First-principles data

a missing O atom near the interface of Al$_2$O$_3$ on In$_{0.5}$Ga$_{0.5}$As(001) terminated by cations (3.3 Å into the amorphous Al2O3 from interface 2, the lower cation-terminated (001) face of In0.5Ga0.5As against Al2O3, at a site bonded to 3 Al) was studied in HSE06 (remark: one site in one model; this method missed its lab check), where its isotropic part of the 27Al hyperfine tensor at the atom with the largest spin, charge state +1 equals 329.4 MHz. A Zn atom occupying a Sb lattice site (ZnSb) in antimonselite (Sb$_2$Se$_3$) (on the 4c site with 6 Se neighbours at a mean 2.95 Å, with the pure elements as reservoirs) was studied in HSE06 (remark: not checked against measurements), where its defect formation energy E^f for a mid-gap Fermi level equals -0.46 eV, its equilibrium charge state for a mid-gap Fermi level equals -1 e, its energy of formation for net charge +1 with the electron chemical potential at the VBM equals -0.59 eV and its energy of formation for net charge -1 with the electron chemical potential at the VBM equals 0.27 eV.